Calculated properties

Al3InGe4O14 (space group R-3m, no. 166)
functional: MACE-MPA-0 (machine-learned potential)
shear modulus (Hill average): 59.38 GPa
Young's modulus (Hill average): 161.8 GPa
highest zone-centre vibration of the computed cell: 890.1 cm⁻¹
Poisson's ratio (Hill average): 0.362
longitudinal speed of sound in a polycrystal: 7.094 km/s
transverse speed of sound in a polycrystal: 3.299 km/s

La8AsTe4S3 (space group R-3m, no. 166), neutral arsenic antisite on the sulfur site (As_{S}), 32-atom simulation cell
functional: r2SCAN
mean outward shift of the defect site's first shell of neighbours: 0.051 Å
largest shift of a host atom: 0.060 Å

Ca2Al3 (100) (space group Fdd2, no. 43), t_film = 10.1 Å
functional: PBEsol
surface energy: 1.00 J/m²

ZrNb3C3 (11-20) (space group R3m, no. 160), t_film = 7.9 Å
functional: r2SCAN
work function: 3.36 eV